First-principles data

compound; space group; case; theory; remark; top zone-centre optical mode [1/cm]
PbGe3S2Te2; R-3m; -; MACE-MPA-0 (machine-learned potential); without LO-TO splitting; 207
Pd3Co5; Pmm2; -; MACE-MPA-0 (machine-learned potential); without LO-TO splitting; 244
Ni2CuSn; Pmmn; -; PET-OMat-S (machine-learned potential); without LO-TO splitting; 242
Ti3RuRh2; P4/mmm; -; PET-OMat-S (machine-learned potential); without LO-TO splitting; 275
Pd5Al; Cmmm; -; EAM (force field); without LO-TO splitting; 273
FeRh2In; P4/mmm; -; PBEsol; without LO-TO splitting; 226
C15 ZrMo2; -; -; MACE-MPA-0 (machine-learned potential); without LO-TO splitting; 209
Zr4Ti2VBi; Amm2; -; PBEsol; without LO-TO splitting; 246
MnZn2; Pmn2_1; -; SevenNet-l3i5 (machine-learned potential); without LO-TO splitting; 233
Ti3VC3; Cmcm; -; MACE-MPA-0 (machine-learned potential); without LO-TO splitting; 700
Ba3Ta2O3S4; P6_3; -; CHGNet 0.3.0 (machine-learned potential); without LO-TO splitting; 741
KB2BiO6; R-3; -; SevenNet-0 (machine-learned potential); without LO-TO splitting; 1084
SbO2IF8; P2_1/c; external pressure of 8 GPa; rVV10; without LO-TO splitting; 774
In2BPAs2; Imm2; -; SevenNet-l3i5 (machine-learned potential); without LO-TO splitting; 596
Ga4Al2As3P3; P3m1; -; PBEsol; without LO-TO splitting; 446
C3H5P3O8; Cmc2_1; -; rVV10; without LO-TO splitting; 3165
PdAuAg2Ga6; P2; -; MACE-MPA-0 (machine-learned potential); without LO-TO splitting; 172
PtAu4Mg4; I4/mmm; -; EAM (force field); "doubtful: it relaxed to a cell whose proportions differ from the given one's by over 8%; without LO-TO splitting"; 357
Mn4CoRh7Al4; P-43m; -; SevenNet-0 (machine-learned potential); without LO-TO splitting; 274
BaAg2Si; R3m; -; MACE-MPA-0 (machine-learned potential); without LO-TO splitting; 182
Mg4HgO5; I4/m; -; SevenNet-0 (machine-learned potential); without LO-TO splitting; 571
MgCl2; -; 2D sheet; r2SCAN; without LO-TO splitting; 401
C18H14O2S2; P-1; external pressure of 4 GPa; rVV10; without LO-TO splitting; 3160
C2H4N2S2; P21/c; -; vdW-DF-cx; without LO-TO splitting; 2983
Li6UO6; R-3m; (0001)-plane biaxial strain: +3%, cell clamped out of plane; r²SCAN+D4; without LO-TO splitting; 696
Na2AgTlF6; R3; -; PET-MAD-S 1.6 (machine-learned potential); without LO-TO splitting; 424
VRuCoIn; P4mm; -; PET-OMat-S (machine-learned potential); without LO-TO splitting; 284
Nb5Cd2; I4/mmm; -; PET-OMat-S (machine-learned potential); without LO-TO splitting; 216
C7H7ClO4; P-1; external pressure of 1 GPa; r²SCAN+D3(BJ); without LO-TO splitting; 3599
AuTl; Pnma; -; HSE06; without LO-TO splitting; 114
SnGe4Si; P3m1; -; PET-OMAD-S (machine-learned potential); without LO-TO splitting; 371
Al6VCrMn8; I4/mmm; -; r2SCAN; "doubtful; without LO-TO splitting"; 333